Computed values

Q: What does DFT-PBEsol give for SnGe7Si4 [P1, #1] (ε_biax = +1.6% in the (001) plane)?
A: The atomic volume is 23.2 Å3/atom.

Task: estimate the DFT-PBEsol result for TiPtFeAl [I-4m2].
Answer: atomic volume 13.5 Å3/atom

Task: estimate the SevenNet-l3i5+D3(BJ) (machine-learned potential) result for GeScSbSe [P3m1].
Answer: atomic volume 28.2 Å3/atom

Task: estimate the optB88-vdW result for CsLaTe2 [R-3m, #166].
Answer: atomic volume 43.6 Å3/atom

Task: estimate the TPSS result for BaTeI [Immm, #71].
Answer: atomic volume 44.8 Å3/atom

Q: What does r²SCAN-L give for InGaN2 [P3m1, #156] (-3% strain applied along the [0001] axis)?
A: The atomic volume is 13.4 Å3/atom.

Task: estimate the DFT-PBEsol result for Sr2MgSb2 [Cmc21, #36] (-0.8% strain applied along the [001] axis).
Answer: atomic volume 32.9 Å3/atom

Q: What does DFT-PBEsol give for NaAg4I5 [I4/mmm, #139]?
A: The atomic volume is 27.7 Å3/atom.

Task: estimate the DFT-PBEsol result for Cu2In3 [P-3m1].
Answer: atomic volume 18.9 Å3/atom

Task: estimate the r²SCAN+D3(BJ) result for AuS [C2/m, #12] (ε_biax = -0.75% in the (100) plane).
Answer: atomic volume 21.6 Å3/atom

Task: estimate the DFT (LDA) result for Ga3Al2P5 [I-4m2, #119].
Answer: atomic volume 19.8 Å3/atom

Q: What does DFT (LDA) give for Ca5As5P3 [Cm]?
A: The atomic volume is 22.9 Å3/atom.

Task: estimate the PET-MAD-S 1.6+D3(BJ) (machine-learned potential) result for Cs2MgBrClI2 [Immm, #71].
Answer: atomic volume 37.8 Å3/atom

Q: What does DFT (LDA) give for ZrAl2Ge [I4/mmm]?
A: The atomic volume is 16.7 Å3/atom.

Task: estimate the DFT-HSE06 result for SnSSe [I212121].
Answer: atomic volume 31.7 Å3/atom

Task: estimate the DFT-PBEsol result for Ti3TaIn2 [P4/mmm, #123] (10 GPa).
Answer: atomic volume 16.8 Å3/atom